First-principles data

When Ca incorporated on the Pd sublattice (site 2 of 2) in D022 Pd3In (site fraction 1/24) is calculated with WC, the electronic density of states near the Fermi level (within about 0.4 eV) is 0.434 states/eV per atom.
We ran DFT-PBEsol on Cl incorporated on the S sublattice (site 2 of 3) in AlPS3Se (P1, triclinic) (site fraction 1/18) and found that its total magnetic moment per cell is 1 μB and its maximum spin magnetic moment on a single atom is 0.216 μB.
We ran DFT-HSE06 on P incorporated on the Te sublattice (next to 1 Pd, 2 Pt and 1 Se) in PtPdTe2Se2 (Pc, monoclinic) (site fraction 1/8) (remark: doubtful: it includes the strain energy of another functional's geometry) and found that its energy of substitution is -0.22 eV.
When the neutral Si vacancy in Ca5Si2Bi (Fmmm, orthorhombic) (periodic cell with 32 atoms) is calculated with DFT-HSE06, the electronic density of states near the Fermi level (within about 0.4 eV) is 0.319 states/eV per atom.
We ran DFT-HSE06 on the (100) surface of EuZn2Sn2 (P4/nmm, tetragonal) (9.1 Å thick film) and found that its net spin moment is 1.41 μB/atom.
We ran DFT-r2SCAN on CoPS (Pca2_1, orthorhombic) and found that its Hill shear modulus is 138.2 GPa, its modulus of elasticity (Hill average) is 321.2 GPa, its Hill-averaged Poisson ratio is 0.162, its longitudinal wave speed c_L in a polycrystal is 8.172 km s⁻¹ and its polycrystalline transverse sound velocity is 5.188 km s⁻¹.
We ran DFT-r2SCAN on Pt incorporated on the Ni sublattice in YNi4Zn8 (C2/m, monoclinic) (site fraction 1/8) and found that its electronic density of states near the Fermi level (within about 0.4 eV) is 0.479 states/eV per atom.
When YTaN2O (Pmc2_1, orthorhombic) is calculated with HSE12+SOC, the mean atomic volume is 12.9 Å³/atom.
We ran r2SCAN+rVV10 on the (110) surface of RuNi3Al4 (P4/mmm, tetragonal) (10.4 Å thick film) and found that its electronic density of states near the Fermi level (within about 0.2 eV) is 0.403 states/eV per atom.
When the (010) surface of HfZrCoSi2 (C2/m) (3.8 Å film) is calculated with r2SCAN+rVV10, the electronic density of states near the Fermi level (within about 0.2 eV) is 0.954 states/eV per atom.
When the (110) surface of FeRhPd (P4/nmm, tetragonal) (3.8 Å thick film) is calculated with DFT-HSE06, the electron work function is 4.54 eV.
We ran DFT-HSE06 on the (010) surface of ScIn2N3 (Immm, orthorhombic) (9.3 Å thick film) and found that its mean nearest-neighbour (NN) spacing is 2.259 Å, its film thickness (nucleus to nucleus) is 6.947 Å and its minimum interatomic distance is 2.166 Å.
When a neutral Li interstitial in Ga2NP (Cm) (24-atom cell, from the pure elements) is calculated with r2SCAN+SOC (remark: doubtful: it includes the strain energy of another functional's geometry), the energy of formation is 0.53 eV.
When the (311) surface of PtAg3 (Pm-3m, cubic) (6.0 Å thick film) is calculated with HSE03, the electron work function is 4.34 eV.
We ran DFT (LDA) on Mn substituting for Cu (next to 6 Ag and 6 Cu) in Ag2Cu3 (P42/m) (1 in 18) and found that its electronic density of states near the Fermi level (within about 0.4 eV) is 0.307 states/eV per atom, its near-E_F spin polarization is -10.41 %, its total magnetic moment per cell is 3.946 μB and its maximum spin magnetic moment on a single atom is 3.834 μB.
When V3Cr3Mn2 (Pmmm, orthorhombic) is calculated with DFT-r2SCAN, the lattice parameter a is 4.031 Å, the lattice parameter b is 4.056 Å and the cell parameter along the c axis is 5.713 Å.
We ran DFT (LDA) on the (010) surface of Be2ZnTe3 (Cc, monoclinic) (18.3 Å thick film) and found that its ionization potential (IP) is 5.40 eV.
We ran mBEEF on K3Mn2O8 (R-3m, rhombohedral) and found that its electronic density of states near the Fermi level (within about 0.4 eV) is 0.376 states/eV per atom, its near-E_F spin polarization is 97.63 % and its maximum spin magnetic moment on a single atom is 0.509 μB.
We ran BEEF-vdW on cubic Ca2Sn (remark: doubtful: it includes the strain energy of another functional's geometry) and found that its ΔE_f is -0.60 eV/atom.
We ran r2SCAN+SOC on the neutral Zr vacancy (next to 6 Bi, 1 Hf and 3 Zr) in HfZr3Bi4 (Pmmn, orthorhombic) (periodic cell with 32 atoms) and found that its electronic density of states near the Fermi level (within about 0.4 eV) is 0.595 states/eV per atom.
When the (100) surface of Ag2CuPS4 (I-4, tetragonal) (8.3 Å thick film) is calculated with DFT-HSE06, the E_vac − E_CBM is 3.76 eV.
We ran DFT-HSE06 on Hf4TaNb3N8 (Pm, monoclinic) and found that its electronic density of states near the Fermi level (within about 0.4 eV) is 0.182 states/eV per atom.
We ran optPBE-vdW on Ti4Nb3C3N4 (I4mm, tetragonal) (remark: doubtful: it includes the strain energy of another functional's geometry) and found that its ΔE_f is -1.28 eV/atom.
When Ti6Ge2Pt (P-62m, hexagonal) is calculated with DFT-PBEsol, the electronic density of states near the Fermi level (within about 0.4 eV) is 0.988 states/eV per atom.